r2SCAN+U predicts that NiMgO3 (space group C2/m) has a total magnetic moment per atom of 0.00 μ_B/atom. HSE06 predicts that AgPrS2 (space group P-42_1m) (remark: 4f levels left out) has a calculated smallest direct gap of 2.15 eV. HSE06 predicts that Sr2LuTaO6 (space group C2/m) has a calculated smallest direct gap of 5.40 eV. r²SCAN gives NaGe2N3 (space group Cm) an ion-clamped dielectric constant (r²SCAN) of 4.75. r²SCAN gives NbF2 (space group P4_2/mnm) a volume per atom of 14.9 Å^3/atom. PBE gives CuPdHf2 (space group Amm2) a calculated band gap Eg of 0.00 eV. PBE predicts that AlNaGe2O6 clinopyroxene has a crystal density of 4.19 g/cm³, an energy above the convex hull of competing phases of 10 meV per atom and a cohesive energy of the solid of 5.09 eV/atom. r2SCAN+U predicts that Pb2Mn2CrO9 (space group P-1) has a crystal density of 6.51 g/cm³ and an energy above the convex hull of competing phases of -6 meV per atom. HSEsol predicts that Ba3GeTeS4 (space group Pnma) has a formation energy from the elements of -1.72 eV/atom. r²SCAN predicts that CaGdTi2O6 (space group Pmn21) has a crystal density of 5.67 g/cm³, an energy above the convex hull of competing phases of -4 meV per atom, a cohesive energy of the solid of 6.74 eV/atom and a density of states at the Fermi level of 0.24 per eV per atom. PBE predicts that Be2Ni (space group I4/mmm) has a volume per atom of 8.6 Å^3/atom. r2SCAN+rVV10 predicts that HfOI (space group Pmmn) has a volume per atom of 23.1 Å^3/atom.